First-principles data

formula & space group & system & method & remark & E$_{surf}$ [J m-2] & measured \\
\hline
TiSiGe & Fdd2 & (100) surface, 3.7 Å film & MACE-MPA-0 (machine-learned potential) & - & 1.54 & - \\
C14 CaMg$_2$(10-10) surface & - & 10.8 Å film & MEAM (force field) & - & 0.69 & - \\
cubic intermetallic NiCu(110) surface & Pm-3m & 6.0 Å film & MEAM (force field) & - & 1.32 & - \\
orthorhombic Ag$_2$Na$_2$OTe(100) surface & Cmm2 & 16.3 Å film & PBE+D3(BJ) & doubtful: it includes the strain energy of another functional's geometry & 0.23 & - \\
beta-BaZn$_2$P$_2$(101) surface & - & 11.4 Å film & PET-MAD-S 1.6 (machine-learned potential) & - & 0.74 & - \\
fcc cobalt(001) surface & - & 5.2 Å film & DFT (PBEsol) & - & 3.02 & Co (Fm-3m): mean surface energy 2.282 J/m² (high temperature, near melting point) \\
AlB2-type hafnium diboride(11-20) surface & P6/mmm & 6.3 Å film & DFT (PBEsol) & - & 3.95 & - \\
orthorhombic iron cobalt arsenide (FeCoAs$_2$) & Pmn2$_1$ & (100) slab, 8.5 Å film & DFT (PBE) & doubtful: it includes the strain energy of another functional's geometry & 1.96 & - \\